Compound & Space group & System & Theory & κph [W/m-K] & Monoisotopic lattice thermal conductivity [W/m-K] & Lattice thermal conductivity including grain-boundary scattering (100 nm grains) [W/m-K] & Phonon thermal diffusivity Dph [mm²/s] & Volumetric heat capacity at constant volume [MJ/(m³ K)] & Heat-capacity-weighted anharmonic phonon linewidth as a percentage of frequency \\
\hline
Ho2NiB4O10 & P2_1/c, monoclinic & at 300 K & r2SCAN+U & 10 & 11 & 5.3 & 3.8 & 2.73 & 0.97 \\